Calculated properties

We ran r²SCAN+rVV10 on BaSrNi3 intermetallic [#156] and found that its G is 14.0 GPa, its E-modulus is 37.2 GPa, its lateral contraction ratio ν is 0.33, its density is 5.15 g/cm3, its bulk modulus is 32.5 GPa and its universal anisotropy index (5G_V/GR + KV/KR − 6) is 18.

When the lanthanum chromium iridium arsenide La2CrIr3As4 [#115] is calculated with r²SCAN, the (ρλ)_max (worst transport axis) is 119 ×10⁻¹⁶ Ω m².

When M-type gadolinium tantalate is calculated with r²SCAN, the bulk modulus B is 158 GPa.

We ran HSE on C15H10N2OS [#2] and found that its calculated min. direct gap is 3.04 eV and its calculated electronic band gap Eg with SOC included is 2.92 eV.